Simulation summary

r²SCAN+rVV10 run on Si(OEt)4 adsorbed on chlorinated rutile TiO2(110), with 2.6 terminal Cl and 2.6 bridging Cl per nm², molecular adsorption, coverage 0.87 nm⁻² finished: shortest bond from adsorbate H to surface Ti = 2.50 Å, largest change in Si-O bond length on adsorption = 0.044 Å, largest change in C-O bond length on adsorption = 0.020 Å